First-principles data

According to r2SCAN-D4//ωB97X-D3(BJ), the gas-phase abstraction Cu(dmap)2 + OH → Cu(CH3N(CH2)CH2CH(CH3)O)(dmap) + H2O (dmap: 1-dimethylamino-2-propoxide) (remark: the same calculation in ωB97M-V missed its lab check on activation energies; spin-contaminated) has a singlet TS enthalpy relative to isolated reactants (T = 298 K) of -55.2 kJ mol⁻¹.

At the PBE0-D3(BJ)//ωB97X-D3(BJ) level, the gas-phase oxygen transfer Ir(C2H4)(acac) + N2O → IrO(C2H4)(acac) + N2 (acac: acetylacetonate) (remark: the same calculation in ωB97M-V missed its lab check on activation energies; strong spin-orbit coupling is left out; a far lower saddle may exist) shows an enthalpy of activation at 298 K (triplet pathway, from separated reactants) of 76.6 kJ mol⁻¹.

At the PBE0-D3(BJ)//ωB97X-D3(BJ) level, the gas-phase silylation Ir(acac)(CO)2 + Si2Cl6 → Ir(SiCl3)(CO)2 + SiCl3OC(CH3)(CHC(CH3)(O)) (acac: acetylacetonate) (remark: not checked against measurements; part of the path wasn't followed, so the barrier may be higher) shows a singlet TS enthalpy relative to isolated reactants (T = 298 K) of 133.4 kJ mol⁻¹.

At the r2SCAN-D4//ωB97X-D3(BJ) level, the gas-phase reaction between AlH(CH3)2 and atomic F yielding AlH(CH2)(CH3) and HF by abstraction (remark: the same calculation in ωB97M-V missed its lab check on activation energies; the saddle lies below the separated products) shows an enthalpy barrier at 298 K with respect to the free reactants on the doublet potential energy surface of -210.4 kJ mol⁻¹.

According to r2SCAN-D4//ωB97X-D3(BJ), the gas-phase insertion Si(CH3)4 + SiCl2 → CH3Si(CH3)2SiCl2CH3 (remark: the same calculation in ωB97M-V missed its lab check on activation energies) has a singlet TS enthalpy relative to isolated reactants (T = 298 K) of 84.8 kJ mol⁻¹.

According to PW6B95-D3(BJ)//ωB97X-D3(BJ), the gas-phase silylation NbH3Cp2 + SiH4 → NbH2(SiH3)Cp2 + H2 (remark: not checked against measurements; a lower saddle may exist) has a singlet TS enthalpy relative to isolated reactants (T = 298 K) of 192.8 kJ mol⁻¹.

At the r2SCAN-D4//ωB97X-D3(BJ) level, the gas-phase ligand exchange Ti(N(CH3)2)3Cp + Al(CH3)3 → Ti(N(CH3)2)2(CH3)Cp + Al(N(CH3)2)(CH3)2 (remark: not checked against measurements; the saddle lies below the separated products) shows a singlet TS enthalpy relative to isolated reactants (T = 298 K) of -4.6 kJ mol⁻¹.

According to ωB97M-V//ωB97X-D3(BJ), the vapor-phase protolysis Rh(hfac)(CO)2 + HI -> RhI(CO)2 + Hhfac (Hhfac: hexafluoroacetylacetone (enol), hfac: hexafluoroacetylacetonate) (remark: this method missed its lab check on activation energies) has a singlet TS enthalpy relative to isolated reactants (T = 298 K) of 60.9 kJ mol⁻¹.

According to PBE0-D3(BJ)//ωB97X-D3(BJ), the gas-phase conversion of NbCl5 to Nb(PH2)Cl4 via protonolysis by PH3 with release of HCl (remark: the same calculation in ωB97M-V missed its lab check on activation energies) has a singlet TS enthalpy relative to isolated reactants (T = 298 K) of 65.0 kJ mol⁻¹.

At the PW6B95-D3(BJ)//ωB97X-D3(BJ) level, the gas-phase protolysis Sn(N(CH3)2)4 + CH3OH → Sn(N(CH3)2)3(CH3O) + HN(CH3)2 (remark: the same calculation in ωB97M-V missed its lab check on activation energies) shows a singlet TS enthalpy relative to isolated reactants (T = 298 K) of -5.6 kJ mol⁻¹.

At the r2SCAN-D4//ωB97X-D3(BJ) level, the exchange reaction TiHI3(g) + SiH4(g) → TiH2I2(g) + SiH3I(g) (remark: not checked against measurements; the saddle lies below the separated products) shows a singlet TS enthalpy relative to isolated reactants (T = 298 K) of 72.3 kJ mol⁻¹.

At the PW6B95-D3(BJ)//ωB97X-D3(BJ) level, the gas-phase abstraction Rh(EtCp)(CO)2 + H → Rh(cyclo[C(CH2CH2)CHCHCHCH])(CO)2 + H2 (remark: the same calculation in ωB97M-V missed its lab check on activation energies) shows an enthalpy barrier at 298 K with respect to the free reactants on the doublet potential energy surface of 32.3 kJ mol⁻¹.

At the r2SCAN-D4//ωB97X-D3(BJ) level, the gas-phase abstraction IrH(PF3)4 + CH3 → Ir(PF3)4 + CH4 (remark: the same calculation in ωB97M-V missed its lab check on activation energies; strong spin-orbit coupling is left out) shows an enthalpy barrier at 298 K with respect to the free reactants on the doublet potential energy surface of -8.4 kJ mol⁻¹.

According to ωB97M-V//ωB97X-D3(BJ), the gas-phase protolysis Ir(EtCp)(CO)2 + N2H4 → Ir(NH2NH)(CO)2 + EtCpH (EtCpH: 1-ethylcyclopentadiene) (remark: this method missed its lab check on activation energies) has a singlet TS enthalpy relative to isolated reactants (T = 298 K) of 112.3 kJ mol⁻¹.

According to PBE0-D3(BJ)//ωB97X-D3(BJ), the gas-phase conversion of SiClF(CH3)2 to SiClF2CH3 via protonolysis by HF with release of CH4 (remark: the same calculation in ωB97M-V missed its lab check on activation energies) has a singlet TS enthalpy relative to isolated reactants (T = 298 K) of 132.7 kJ mol⁻¹.

At the CCSD(T)//ωB97X-D3(BJ) level, the exchange reaction InCl3(g) + SiH2I2(g) → InCl2I(g) + SiH2ClI(g) (remark: not checked against measurements; its basis overbinds saddles with such heavy atoms, so the barrier is probably too low) shows a singlet TS enthalpy relative to isolated reactants (T = 298 K) of 19.3 kJ mol⁻¹.